First-principles data

Ba5Mg4Ag4 (I4/m) by r2SCAN meta-GGA (remark: metallic, and in good metals electrons carry most of the heat) -> B/G 2.64, longitudinal sound velocity 2.83 km s⁻¹, transverse speed of sound 1.42 km s⁻¹, average elastic wave velocity vm 1.59 km s⁻¹, θ_Debye 148 K, κph,min 0.31 W/(m·K)
Sn₆CuCa₂ (Amm2, no. 38) by r2SCAN meta-GGA (remark: metallic, and in good metals electrons carry most of the heat) -> B/G 1.64, longitudinal sound velocity 3.81 km s⁻¹, transverse speed of sound 2.21 km s⁻¹, average elastic wave velocity vm 2.45 km s⁻¹, θ_Debye 245 K, κph,min 0.52 W/(m·K)
α-tin monoselenide (Pnma, no. 62) by r2SCAN+rVV10 -> B/G 1.57, longitudinal sound velocity 3.06 km s⁻¹, transverse speed of sound 1.80 km s⁻¹, average elastic wave velocity vm 1.99 km s⁻¹, θ_Debye 197 K, κph,min 0.41 W/(m·K) [experiment: longitudinal speed of sound = 2717 m/s (α), transverse speed of sound = 1250 m/s (ultrasonic pulse echo), Debye temperature = 188 K (orthorhombic distorted rock salt, 300 K)]
GaPd₄Sc₅ (P4/mmm, no. 123) by r2SCAN meta-GGA (remark: metallic, and in good metals electrons carry most of the heat) -> B/G 2.71, longitudinal sound velocity 5.04 km s⁻¹, transverse speed of sound 2.50 km s⁻¹, average elastic wave velocity vm 2.81 km s⁻¹, θ_Debye 319 K, κph,min 0.81 W/(m·K)
NbTa₄S₈ (P6₃/mmc, no. 194) by r2SCAN meta-GGA (remark: metallic, and in good metals electrons carry most of the heat) -> B/G 1.41, longitudinal sound velocity 5.05 km s⁻¹, transverse speed of sound 3.05 km s⁻¹, average elastic wave velocity vm 3.37 km s⁻¹, θ_Debye 378 K, κph,min 0.88 W/(m·K)
MnMgAsO₆ (P3̄1c, no. 163) by r2SCAN+U (remark: metallic, and in good metals electrons carry most of the heat) -> B/G 2.14, longitudinal sound velocity 7.21 km s⁻¹, transverse speed of sound 3.87 km s⁻¹, average elastic wave velocity vm 4.32 km s⁻¹, θ_Debye 599 K, κph,min 1.8 W/(m·K)
Ru₄LaB₄ (P4₂/n, no. 86) by r2SCAN meta-GGA (remark: metallic, and in good metals electrons carry most of the heat) -> B/G 2.25, longitudinal sound velocity 6.63 km s⁻¹, transverse speed of sound 3.50 km s⁻¹, average elastic wave velocity vm 3.91 km s⁻¹, θ_Debye 500 K, κph,min 1.4 W/(m·K)
scheelite strontium tungstate by r2SCAN meta-GGA -> B/G 2.07, longitudinal sound velocity 4.37 km s⁻¹, transverse speed of sound 2.37 km s⁻¹, average elastic wave velocity vm 2.64 km s⁻¹, θ_Debye 322 K, κph,min 0.85 W/(m·K)
La₄As₂N₂Se (C2/m, no. 12) by r2SCAN+rVV10 -> B/G 1.62, longitudinal sound velocity 3.89 km s⁻¹, transverse speed of sound 2.26 km s⁻¹, average elastic wave velocity vm 2.51 km s⁻¹, θ_Debye 248 K, κph,min 0.52 W/(m·K)
AgZnInTe3 (Cm) by r2SCAN+rVV10 -> B/G 2.83, longitudinal sound velocity 3.41 km s⁻¹, transverse speed of sound 1.67 km s⁻¹, average elastic wave velocity vm 1.88 km s⁻¹, θ_Debye 177 K, κph,min 0.38 W/(m·K)
Mo₂O₈P (P2₁2₁2₁, no. 19) by r2SCAN+U (remark: metallic, and in good metals electrons carry most of the heat) -> B/G 0.97, longitudinal sound velocity 6.30 km s⁻¹, transverse speed of sound 4.15 km s⁻¹, average elastic wave velocity vm 4.54 km s⁻¹, θ_Debye 565 K, κph,min 1.4 W/(m·K)
Na2MnCl6 (R-3) by r2SCAN+U+rVV10 -> B/G 1.76, longitudinal sound velocity 3.55 km s⁻¹, transverse speed of sound 2.02 km s⁻¹, average elastic wave velocity vm 2.24 km s⁻¹, θ_Debye 236 K, κph,min 0.53 W/(m·K)